DFT results

- amorphous In-Ga-Zn-O (In:Ga:Zn = 4:1:1), In atom (with a share of the trapped electrons; neighbours O at 2.13, 2.20, 2.21 and 2.40 Å; nearest metal Ga at 2.66 Å; 1.93 Å from the defect) at an O vacancy (charge 0; the missing O was bonded to 1 In and 2 Ga; nearest metals Ga at 1.4 Å, In at 1.9 Å, Ga at 2.0 Å, In at 3.5 Å and In at 3.6 Å): DFT (r2SCAN) (remark: not checked against measurements; a learned potential made the glass; with the core hole its sign may differ) ΔEB(In 1s, initial state) with respect to the pristine-film In average 0.12 eV, change in the atom's initial-state In 1s binding energy on introducing the defect -0.06 eV
- TiO2 (anatase, 8 f.u. cell, 3 Zr in place of Ti), stress-free P2 structure, one SQS configuration, indexed on the ideal anatase cell with a ≤ b: r²SCAN+rVV10 (remark: not checked against measurements; includes local shifts around the defects) average polar shift of Ti in the a direction 0.014 Å, mean Ti polar displacement ⟨ub⟩ 0.014 Å, average c-axis polar displacement of titanium atoms 0.000 Å